First-principles data

With vdW-DF-cx, we obtain for the (100) facet of Ru3CoAl4 (I4/mmm, No. 139) (10.4 Å thick film) a work function of 4.7 eV.
With HSE06, we obtain for Pt4Ni (I4/m) (remark: doubtful: it includes the strain energy of another functional's geometry) a formation energy of -0.2 eV/atom.